Task: estimate the DFT-PBE result for tetragonal hafnium germanate (space group P-4m2).
Answer: calculated bandgap 0.93 eV

Q: What does DFT-PBEsol give for tetragonal KFe2As2 (potassium iron arsenide) (space group I4/mmm) (remark: doubtful: it includes the strain energy of another functional's geometry)?
A: The formation energy is -0.30 eV atom⁻¹.

Q: What does DFT-PBEsol give for hexagonal Ba2H3NO6 (space group P-62m) (+1% strain applied along the [0001] axis)?
A: The effective mass of electrons is 3.46 m₀.

Task: estimate the PBEsol+SOC result for monoclinic InAuSb2 (indium gold antimonide) (space group C2/m) (remark: doubtful).
Answer: average vF 8.121 10⁵ m/s

Q: What does DFT-PBE give for Ta2V3Si3C (space group P63/mcm)?
A: The formation energy is -0.45 eV atom⁻¹.

Q: What does hybrid DFT (HSE06) give for beta-Y2Si2O7 (space group C2/m) (+0.5% uniaxial strain along [001])?
A: The calculated bandgap is 6.55 eV.

Task: estimate the PET-MAD-S 1.6 (machine-learned potential) result for tetragonal LiFeP (lithium iron phosphide) (space group P4/nmm).
Answer: cell volume per atom 13.2 Å³/atom

Task: estimate the DFT (r2SCAN) result for tetragonal ordered InP0.2As0.8 (space group I-4m2) (+3% [110] uniaxial strain, lateral dimensions fixed).
Answer: strain energy 6.517 meV per atom and applied uniaxial stress (σ > 0 for tension) 2.485 GPa

Q: What does DFT (LDA) give for rhombohedral ordered Mg0.6Zn0.4O (space group R-3m) (under biaxial strain of -1.5% in the (0001) plane)?
A: The effective mass of electrons is 0.30 m₀.

Q: What does DFT-PBEsol give for TaRuCN (space group P3m1)?
A: The calculated density is 12.18 g cm⁻³, the average nearest-neighbor distance is 2.077 angstrom, the a-axis length is 2.933 angstrom, the c is 5.638 angstrom and the avg. NN distance at the Ru site (6 neighbors) is 2.211 angstrom.

Q: What does DFT-PBEsol give for hexagonal CoRh intermetallic (space group P-6m2) (in the CoFe lattice)?
A: The D(E) averaged from about 0.2 eV below to about 0.2 eV above EF is 1.432 states/eV per atom, the average vF is 3.121 10⁵ m/s, the spin polarization near EF is 26.74 % and the highest spin magnetic moment among all atomic sites is 1.119 μB.

Q: What does PBE+D3(BJ) give for TiMoSe2Te2 (space group P-6m2) (+0.8% biaxial strain in the (0001) plane)?
A: The D(E) averaged from about 0.2 eV below to about 0.2 eV above EF is 0.455 states/eV per atom, the strain energy is 0.722 meV per atom and the average in-plane stress (tensile positive) is 1.006 GPa.

Task: estimate the DFT-PBEsol result for rhombohedral MgCoO2 (magnesium cobalt oxide) (space group R-3m) (under 4 GPa pressure).
Answer: volumetric strain -2.055 %

Q: What does DFT-PBEsol give for C14 YOs2 (under biaxial strain of -4.5% in the (0001) plane)?
A: The D(E) averaged from about 0.4 eV below to about 0.4 eV above EF is 0.696 states/eV per atom, the strain energy is 97.24 meV per atom and the average in-plane stress (tensile positive) is -22.22 GPa.

Task: estimate the PBE+D3(BJ) result for trigonal ordered Cd0.5Zn0.5Se (space group P3m1) (+0.5% strain applied along the [0001] axis).
Answer: cell volume per atom 25.8 Å³/atom

Task: estimate the DFT-PBEsol result for tetragonal barium ferroniobate (space group P4/mmm) ((110) in-plane biaxial strain of +1.6%, no out-of-plane cell relaxation).
Answer: net spin moment 0.42 μB per atom